Simulation summary

OH/H-terminated Si(100)-(2×1) (one of each per dimer, all OH on the same side of the dimer row), band of the rock of CH3 bonded to C (mixed with the skeletal bend at N bonded to two C and Hf; skeletal bend at Hf bonded to three N and O; the 3rd highest in wavenumber of 3 such; one mode per cell) at the reacting site after the step O-H* + Hf(NEtMe)4 → O-Hf(NEtMe)3* + HNEtMe, 1.2 nm² cell
functional: GGA-PBEsol
remark: the product may have lower forms
harmonic vibrational frequency: 430 cm⁻¹

low-cristobalite SiO₂(101) (single-silanol coverage: 4.9 nm⁻²), band of the Si-O stretch of O bonded to Hf and Si (mixed with the Hf-O stretch of O bonded to Hf and Si; one mode per cell) at the reacting site before the step O-HfCl3* + H2O → O-HfCl2(OH)* + HCl (earlier: HfCl4 binds at O-H and loses Cl as HCl), 1.6 nm² cell
functional: GGA-PBEsol
remark: such values missed their lab check in r2SCAN+rVV10
harmonic vibrational frequency: 1008 cm⁻¹

germanium-I, (Hᵢ–B_Ge) defect complex, at the measured lattice, charge 0, C3v symmetry, local vibrational mode: the 2nd highest of 4, 2-fold degenerate
functional: r2SCAN meta-GGA
harmonic frequency: 578 cm⁻¹
vibrational wavenumber in the harmonic approximation using a cell with 64 sites and a single k point: 601 cm⁻¹
harmonic frequency with the defect's H replaced by D: 573 cm⁻¹
harmonic wavenumber ν̃ after ¹¹B → ¹⁰B isotope substitution of the defect boron atom: 603 cm⁻¹

β-silicon nitride (space group P6₃/m), Cᵢ, charge +4, Cs symmetry, local vibrational mode: the highest of 2, mainly a stretch of N-C
functional: HSE06 at r2SCAN's lattice
harmonic frequency: 1496 cm⁻¹

monoclinic HfO2 (space group P21/c), Si on Hf's site next to interstitial H, charge +1, C1 symmetry, local vibrational mode: the 3rd highest of 6, mainly a stretch of O-Si
functional: r2SCAN meta-GGA
remark: its lab check passed, but had no case like this
harmonic frequency: 950 cm⁻¹
harmonic wavenumber for ²⁸Si → ³⁰Si isotopic substitution at the Si atom of the defect: 939 cm⁻¹
harmonic wavenumber after ¹⁶O → ¹⁸O isotopic substitution of one oxygen atom 1.62 Å from the defect's silicon: 929 cm⁻¹

zircon-type hafnium silicate, B_Si, charge -1, D2d symmetry, local vibrational mode: the 2nd highest of 3, 2-fold degenerate, in a phonon gap
functional: PBEsol at r2SCAN's lattice
remark: its lab check passed, but had no case like this
harmonic frequency: 787 cm⁻¹

gaseous SiHFBr⁻, singlet, anion of: bromofluorosilyl radical
functional: ωB97X-D3(BJ)
harmonic normal-mode frequency no. 1 of 6 counted from the lowest: 176 cm⁻¹
harmonic normal-mode frequency no. 2 of 6 counted from the lowest: 312 cm⁻¹
harmonic normal-mode frequency no. 3 of 6 counted from the lowest: 711 cm⁻¹
harmonic normal-mode frequency no. 4 of 6 counted from the lowest: 719 cm⁻¹
harmonic normal-mode frequency no. 5 of 6 counted from the lowest: 831 cm⁻¹
harmonic normal-mode frequency no. 6 of 6 counted from the lowest: 1910 cm⁻¹

4H-silicon carbide, (N_C–C_Si) defect complex, 4H polytype, charge +1, Cs symmetry, local vibrational mode: the 2nd highest of 3
functional: PBEsol at r2SCAN's lattice
remark: may lie within the host's longitudinal optical band
harmonic frequency: 1010 cm⁻¹